Simulation summary

tantalum segregated at the Ru(0001)∥N-terminated WC-type TaN(0001) coincidence interface, one solute atom per 1.01 nm², matched at 16:13 surface cells, rotated by 13.9°, TaN strained by 2.2% and 2.2% / r²SCAN (remark: not checked against measurements; an idealized interface, with no sites tried inside the TaN) / E_seg at the most favorable segregation site, relative to a substitutional site in bulk Ru (negative if bound) -1.78 eV
tetragonal (P4mm) BaTiO₃(001) sandwiched between short-circuited Pt(001) electrodes, 17 cation planes thick, ending in TiO2, fcc Pt strained to fit the film, abrupt single-domain model, with Al in place of all the outermost cations at its top interface, polarized toward the top interface, reached by spontaneous reversal from the opposite polarity / TASK on r²SCAN+rVV10 geometries (remark: not checked against measurements; carriers spilled into the film in r2SCAN+rVV10, so barriers and fields reflect a pinned band edge, not the interface; carriers spilled into the film in r2SCAN+rVV10, so barriers and fields reflect a pinned band edge, not the interface in the reference capacitor) / shift of the top interface's electron barrier from the stoichiometric interface's (with the stoichiometric capacitor polarized the opposite way) -0.59 eV